With LDA, we obtain for Sn2GeSi (R3m) an E_f of 0.09 eV/atom.
Calculations on intermetallic CaCu2In (Fm-3m) with RPA@r2SCAN yield an E_f of -0.14 eV/atom.
Calculations on intermetallic NiPt2Au9 (C2/m) with r²SCAN yield an E_f of 0.04 eV/atom.
With SOGGA, we obtain for MoAsP (C2/m) an E_f of -0.44 eV/atom.
Calculations on Cu2HgSnTe4 (I-42m) with r²SCAN yield an E_f of -0.19 eV/atom.
With LDA, we obtain for Mg2OS (Cm) (remark: doubtful: it includes the strain energy of another functional's geometry) an E_f of -2.16 eV/atom.
Calculations on CdBaOPo (P6_3mc) with r2SCAN+D3(BJ)-ATM (remark: doubtful: it includes the strain energy of another functional's geometry) yield an E_f of -1.63 eV/atom.
Calculations on Al5N2P2As (Imm2) with LDA (remark: doubtful: it includes the strain energy of another functional's geometry) yield an E_f of -0.78 eV/atom.
With r²SCAN, we obtain for AgSbTe (C2/m) an E_f of -0.04 eV/atom.
With PET-OMAD-S (machine-learned potential), we obtain for Y6AsPSe4 (C2/m) an E_f of -1.84 eV/atom.
With r²SCAN, we obtain for gold tantalum niobium sulfide (Au6TaNbS8) (P-4m2) an E_f of -0.41 eV/atom.
Calculations on Sr2MgSb2 (Cmc21) with r2SCAN+rVV10 (remark: doubtful: it includes the strain energy of another functional's geometry) yield an E_f of -1.11 eV/atom.
With LDA, we obtain for osmium ruthenium phosphide (OsRuP4) (P2/m) an E_f of -0.66 eV/atom.
Calculations on YAlSi (P-6m2) with RPA@r2SCAN yield an E_f of -0.67 eV/atom.
With rSCAN, we obtain for magnesium titanium carbide (MgTi2C) (R3m) (remark: doubtful: it includes the strain energy of another functional's geometry) an E_f of -0.56 eV/atom.
Calculations on lithium calcium arsenide (Li4CaAs2) (R-3m) with PET-OMat-S+D3(BJ) (machine-learned potential) yield an E_f of -0.92 eV/atom.
Calculations on intermetallic ScPtZn (Cmcm) with GGA-PBEsol yield an E_f of -0.93 eV/atom.
Calculations on K3BiSe4 (Cmmm) with HSE yield an E_f of -0.66 eV/atom.
With N12, we obtain for CoNiP (P4/nmm) an E_f of -0.78 eV/atom.
With OFR2, we obtain for LaIr2Ga2 (I4/mmm) an E_f of -0.78 eV/atom.
With r²SCAN, we obtain for In3AlAs3Bi (R3m) an E_f of -0.28 eV/atom.
With MACE-MPA-0 (machine-learned potential), we obtain for ScNi4In (Cmmm) an E_f of -0.25 eV/atom.
With r²SCAN, we obtain for intermetallic HfCuSn (P-6m2) an E_f of -0.24 eV/atom.
Calculations on barium vanadium phosphide (BaV2P2) (I4/mmm) with GGA-PBEsol yield an E_f of -0.90 eV/atom.
With LDA, we obtain for manganese aluminum oxide (MnAlO3) (R-3) (remark: not the ground state; doubtful: it includes the strain energy of another functional's geometry) an E_f of -2.58 eV/atom.
With GGA-PBEsol, we obtain for In3Al2P2As3 (R3m) an E_f of -0.29 eV/atom.
Calculations on intermetallic Ca3CuSn2 (P4/mmm) with SevenNet-l3i5 (machine-learned potential) yield an E_f of -0.44 eV/atom.
With LDA, we obtain for hafnium boride (Hf3B4) (Immm) (remark: doubtful: it includes the strain energy of another functional's geometry) an E_f of -0.91 eV/atom.
Calculations on gallium arsenide (GaAs) (P6_3/mmc) with RPA@r2SCAN (remark: doubtful: it includes the strain energy of another functional's geometry) yield an E_f of 0.00 eV/atom. As measured, GaAs (F-43m) has a formation enthalpy of -71 kJ/mol (298 K).
Calculations on InPSSe3 (P1) with PET-OMAD-S (machine-learned potential) yield an E_f of -0.27 eV/atom.
Calculations on Al3BN4 (R3m) with HSE yield an E_f of -1.18 eV/atom.
Calculations on ScTi2InC (P4/mmm) with optB88-vdW yield an E_f of -0.63 eV/atom.